[PET-OMat-S (machine-learned potential)] Sn2Ge3STe4 [Cm], Bi substituting for Ge (6-fold site), 1 in 9: substitutional energy = 0.17 eV
[HSE06 hybrid DFT] Mg3PtGa3Ge2 [P-62m], (10-10) surface, 11.7 Å film: average DOS within approximately ±0.2 eV of the Fermi level = 0.167 states/eV per atom
[MS1] hexagonal ordered Hf2Se0.5S0.5 [P-6m2], Mo at the Hf position (Mo_{Hf}) (3-fold site), 1/16 substitution: average DOS within approximately ±0.4 eV of the Fermi level = 0.529 states/eV per atom
[HSE12s] hexagonal Zr2Ga [P63/mmc]: average DOS within approximately ±0.2 eV of the Fermi level = 0.760 states/eV per atom
[DFT (PBEsol)] tetragonal IrPt2Ni3Al6 [P4mm], neutral Ni vacancy defect (v_{Ni}) (next to 8 Al), relative to the pure elements, supercell of 48 atoms: formation energy E_f = 1.13 eV
[rVV10] ScIBr [P21/m], sheet, 3 layers: calculated band-gap energy = 0.00 eV
[DFT (PBEsol)] LuYO4, (010)-oriented slab, ~7 Å thick, indexed on the ordered crystal's axes: cell parameter a = 6.051 Å, length of lattice vector b = 6.753 Å, mean nearest-neighbour (NN) spacing = 1.918 Å, thickness t measured between outermost atomic centres = 5.582 Å
[r2SCAN meta-GGA] monoclinic ordered Cs0.4Li0.6At(010) slab [C2/m], film 7.2 angstroms in thickness: surface energy σ = 0.15 J/m2
[r2SCAN meta-GGA] InAl4P5 [Cm]: cell parameter a = 13.03 Å, length of lattice vector b = 3.929 Å, c-axis length = 9.631 Å, conventional-cell β = 119.5 °
[HSE06 hybrid DFT] tetragonal Ti2Rh4Ni2B(101) slab [I4/mmm], film 13.2 angstroms in thickness: E_vac − E_F = 5.21 eV
[DFT-LDA] CaYS2 [P63/mmc], (11-20) surface, 7.7 Å film: E_vac − E_F = 2.90 eV
[optPBE-vdW] tetragonal ordered W0.5Mo0.5Ge0.5Si1.5 [P4/mmm], neutral Si vacancy defect (v_{Si}) (next to 4 Ge, 1 Mo, 1 Si and 4 W), relative to the pure elements, supercell of 48 atoms (remark: doubtful: it includes the strain energy of another functional's geometry): formation energy E_f = 1.32 eV
[HSE06+BSE] orthorhombic Pb2SnS3(010) slab [Pmmn], film 6.2 angstroms in thickness: electron–hole binding energy of the lowest direct excitonic state = 0.564 eV, excitation energy of the lowest-lying bright excitonic state = 0.931 eV
[r²SCAN+D3(BJ)-ATM+SOC] monoclinic IrPS3Se [C2/m]: harmonic mean of the directional hole effective masses = 1.235 m_e
[rVV10] orthorhombic MoSSe [Pnnm], 2D form, layer count 3: EA = 4.32 eV
[TM] Hf3VS8 [P2/m], Ta substituting for Hf (site 1 of 3), 1 in 6 (remark: doubtful: it includes the strain energy of another functional's geometry): substitutional energy = 1.69 eV